| Formula | Space group | Case | Method | Result | observed |
|---|---|---|---|---|---|
| Pa₂SnSb₃ | #115 | - | DFT (r2SCAN) | theoretical band gap 0.00 eV | - |
| TlNi₃Se₃ (0001) surface | #148 | spin-restricted | DFT (r2SCAN) | work function 3.13 eV | - |
| Tb2Ni2In | Cmmm | - | r2SCAN, from the Fermi surface | mean plasma frequency 4.36 eV | - |
| trigonal BaSi2 | P-3m1 | (01-11) surface | BEEF-vdW, on RPBE's structures | adsorption energy of H by BEEF-vdW -0.33 eV; adsorption energy of CO by BEEF-vdW -0.66 eV; adsorption energy of H less that of CO by BEEF-vdW 0.33 eV | - |
| HfGa₈C₇ | #166 | - | the study of doping limits (r2SCAN, against HSE06's band edges) | n-type doping limit below the conduction-band bottom -0.35 eV; p-type doping limit above the valence-band top 0.03 eV | - |
| Y₃BiS₆ (101̄) surface | #11 | - | r2SCAN+rVV10 | surface energy 0.63 J/m2 | - |
| ZnHfF₆ | #225 | - | DD-r2SCANH with spin-orbit coupling | excess of the least direct gap over the band gap by DD-r2SCANH 0.58 eV | - |
| LiLa₄RhO₈ | #65 | - | DFT (r2SCAN) | elongation of the equilibrium shape 1.04; flatness of the equilibrium shape 1.27; share of the equilibrium shape on its main form of face 85 %; mean surface energy of the equilibrium shape 0.784 J/m²; formation energy of a 5 nm particle -2.926 eV per atom; sphericity of the equilibrium shape 0.88 | - |
| Fe₂Pt₃Al | #65 | - | DFT (r2SCAN) | bulk modulus 209 GPa | - |
| V₃W₂O₁₂ | #60 | - | r2SCAN+U | formation energy -2.25 eV/atom | - |
| hexagonal MnPtGa (0001) surface | #194 | - | DFT (r2SCAN) | surface energy 1.25 J/m2 | - |
| Hg₂₇S₂₆Cl | #216 | - | HSEsol | density 7.63 g/cm³; energy above competing phases 10 meV/atom | - |
| Ba₂MgF₆ | #139 | - | hybrid DFT (HSE06) | theoretical least direct gap 9.03 eV | - |
| CdGa₂O₄ spinel | - | - | r2SCAN+rVV10 | formation energy -1.92 eV/atom | formation enthalpy -324.1 kcal/mol (298 K) |
| CaLaZn4 | Imm2 | - | r2SCAN+rVV10 | formation energy -0.35 eV/atom | - |
| SiTe | #160 | - | vdW-DF3-opt2 | density 5.17 g/cm³; energy above competing phases 179 meV/atom | - |
| AgGeAsS | R3m | - | DFT (r2SCAN) | shear modulus 24 GPa; Young's modulus 63 GPa | - |
| stannite-type Cu₂CdSnTe₄ | - | - | DFT (r2SCAN) | bulk modulus 49 GPa | - |
| BaSbBr | #11 | - | r2SCAN+rVV10 | volume 33.8 Å³/atom | - |
| AgGe₃₂Si₃₁ (310) surface | #215 | - | DFT (r2SCAN) | surface energy 1.37 J/m2 | - |
| CrAu4 | I4/m | (110) surface | r2SCAN+rVV10 | work function 4.96 eV | - |
| Sc₈C₄N | #12 | - | DFT (r2SCAN) | density 3.39 g/cm³; cohesive energy 6.01 eV/atom; states at Fermi level 0.254 per eV per atom | - |
| Ni₂VTe₃ | #11 | - | DFT (r2SCAN) | bulk modulus 24 GPa | - |
| CaFe₂I₈ | #12 | - | DFT (r2SCAN) | net magnetic moment 0.00 μB/atom | - |